Calculated properties

[transition-state theory on RPBE] one adsorbed Fe atom on an Ni(111) substrate (remark: the same calculation in r2SCAN+rVV10 missed its lab check on barriers; only a scale, as the barrier is under 3 kT): adatom hop rate per path along the easy diffusion direction at 100 °C = 1.4e+11 s⁻¹, adatom hop rate per path along the easy diffusion direction at 250 °C = 3.2e+11 s⁻¹, adatom hop rate per path along the easy diffusion direction at 400 °C = 5.1e+11 s⁻¹
[r²SCAN+rVV10] Ti_3 on the (101) surface of α-cristobalite SiO2 bearing 4.9 F atoms per nm², most stable cluster geometry obtained, surface reaction not included (remark: this method missed its lab check; rests on an intact structure that is metastable against reacting with the surface; the flat form isn't level): island binding energy per atom with respect to well-separated adatoms (> 0 if bound) = 1.92 eV, ΔE for detaching one adatom to infinite separation on the surface = 2.53 eV, energy per atom relative to the bulk metal = 2.70 eV, mean adsorption energy per atom relative to free atoms (positive = exothermic) = 2.18 eV
[r²SCAN ΔSCF on r²SCAN+rVV10 geometries] hydroxyl-covered monoclinic ZrO2(-111) with a bridging OH density of 4.5 × 10¹⁴ cm⁻², C atom (in C4H10O3P; bonded to 3 H and C) of reacted BuPO3H2 (split into C4H10O3P (on Zr) and H (on O)), adsorption density 0.75 nm⁻² (remark: not checked against measurements; other products may be lower): core-level C 1s binding-energy shift (relative to C bonded to 3 H and C in gaseous BuPO3H2) = -0.93 eV, initial-state part of the C 1s shift (relative to C bonded to 3 H and C in gaseous BuPO3H2) = -0.06 eV, final-state (screening) part of the C 1s shift (relative to C bonded to 3 H and C in gaseous BuPO3H2) = -0.87 eV
[ωB97X-D3(BJ)] an intermediate of the gas-phase ligand exchange Ir(MeCp)(chd) + AlCl3 → Ir(chd)Cl + Al(MeCp)Cl2, singlet, with both the old and the new bonds; chd: 1,3-cyclohexadiene: S_rel (298 K, 1 bar, separated reactants as zero) = -190.0 J/(mol K), d(Ir–Cl) of the additional bond between the reactants = 2.56 Å, MBO(Ir–Cl) for the additional bond between reactants 1 and 2 = 0.30, Hirshfeld partial charge summed over the first reactant's atoms = 0.14 e
[PBE0-D3(BJ)/SMD//B3LYP-D4] the aqueous cleavage of the Sb-O bond of Sb(OH)2-OSb(OH)2 (a cluster model of the native oxide of a III-V compound of Sb) by H2O2 (keeping its O-O bond), 3 further explicit waters, etchant at 1 mol/L, associative path (remark: this method missed its lab check): Gibbs free energy barrier at 25 °C (largest rise from the reactants or any preceding minimum) = 60.6 kJ/mol, log10(k_Eyring/s⁻¹) per bond at 25 °C with 1 mol/L etchant = 2.2
[r²SCAN] amorphous In-Ga-Zn oxide (In:Ga:Zn = 4:2:3), O atom (bonded to 2 In and 2 Zn; 3.07 Å from the defect) at interstitial H (charge -1; as H on metal; nearest metals In at 1.8 Å, In at 2.2 Å, Zn at 2.4 Å, In at 2.5 Å and In at 3.1 Å) (remark: not checked against measurements; a learned potential made the glass; usually not the lowest form at this charge; without the cell's charged background, about 0.2 eV higher per unit of positive charge; with the core hole its sign may differ): initial-state contribution to the O 1s binding energy shift from the average over O atoms in the defect-free film = 0.19 eV, O 1s binding energy shift in the initial-state approximation, relative to the same atom without the defect = -0.08 eV
[r²SCAN] amorphous In-Zn-O with In:Zn = 1:3, Zn atom (bonded to 4 O; 3.56 Å from the defect) at an O vacancy (charge +2; the missing O was bonded to 1 In and 3 Zn; nearest metals In at 2.1 Å, Zn at 2.3 Å, Zn at 2.7 Å, Zn at 3.1 Å and Zn at 3.2 Å) (remark: such values missed their lab check; a learned potential made the glass): ⁶⁷Zn NMR quadrupolar coupling parameter C_Q = 10.9 MHz, η (EFG) = 0.81
[RPBE//rev-vdW-DF2] reaction RhCp(CO)2* + O* → Rh(cyclo[CCHCHCHCH])(CO)2* + OH* on Rh(111) (remark: this method puts whole depositions too far uphill; a ligand is bound by another atom than usual): reaction energy for separately adsorbed reactants and products = 0.18 eV
[transition-state theory on rev-vdW-DF2//r²SCAN+rVV10] a-HfO2 slab with 6.7 surface OH per nm², reaction [C6H6N]* + HfI4 → I* + [C6H6N]HfI3 at a full inhibitor layer of aniline (bound by aniline + OH* → C6H6N* + H2O; 4.2 per nm²), 1.19 nm² slab cell, gas phase at 10 Pa (remark: not checked against measurements; from a constrained structure, not a true saddle; one patch of a glass that a learned potential made; with estimated vibrations): Arrhenius activation energy of the reaction from the adsorbed state at 250 °C = 1.51 eV, decadic logarithm of the rate coefficient in s⁻¹ for reaction out of the adsorbed state at 250 °C = -2.5, log10(k_rev/s⁻¹) at 250 °C = -0.3, decadic logarithm of the reaction probability per incident molecule at 250 °C = -16.6
[r²SCAN+rVV10] V adatom on freestanding N-doped divacancy graphene with 4 N atoms substituted at the vacancy edge, adsorbed state, 70-atom supercell of the sheet: work function on the side with the atom = 4.10 eV
[r²SCAN-D4//ωB97X-D3(BJ)] gaseous SF3, name: sulfur trifluoride (remark: this method's mean absolute error is over its lab check's limit): adiabatic EA = 2.69 eV
[PBEsol + Boltzmann transport with a constant mean free path] LaAuIn (space group P-62m), r2SCAN structure (remark: not checked against measurements): orbital MR (B ⊥ I, Bλ = 100 T nm, three-axis average) = 0.71 %, orbital MR (B ⊥ I, Bλ = 1000 T nm, three-axis average) = 29 %, orbital contribution to the longitudinal magnetoresistance at Bλ = 100 T nm, averaged over x, y and z = 0.26 %, orbital contribution to the longitudinal magnetoresistance at Bλ = 1000 T nm, averaged over x, y and z = 8.9 %